r²SCAN+rVV10 gives monoclinic NaPbTiRuO6 (Cm, monoclinic) an average volume per atom of 11.5 A^3/atom.

r²SCAN gives triclinic Ta3WO6 (P-1, triclinic) an average volume per atom of 13.1 A^3/atom.